Simulation summary

Calculations on Cr4AlGeC2 in P-6m2, hexagonal with r2SCAN meta-GGA yield an atomic volume of 11.0 A^3/atom.
Calculations on NbNiAl2 in I-4m2, tetragonal with DFT (PBEsol) yield an atomic volume of 14.4 A^3/atom.
Calculations on Sn4PtS9Se in Cm, monoclinic with MACE-MPA-0+D3(BJ) (machine-learned potential) yield an atomic volume of 21.9 A^3/atom.
Calculations on Zn2ZrGe2 in Cmcm, orthorhombic with r2SCAN+D3(BJ)-ATM yield an atomic volume of 16.3 A^3/atom.
With DFT (PBEsol), we obtain for Cu2HgIn2S5 in Cm, monoclinic an atomic volume of 21.6 A^3/atom.
With BEEF-vdW, we obtain for SrNa2Se2 in P-3m1 an atomic volume of 28.7 A^3/atom.
Calculations on Sr6TiMnSn2O14 in Amm2, orthorhombic with r2SCAN meta-GGA yield an atomic volume of 13.4 A^3/atom.
With MACE-MPA-0 (machine-learned potential), we obtain for La2Ni3Pd3Au in Cm, monoclinic an atomic volume of 17.9 A^3/atom.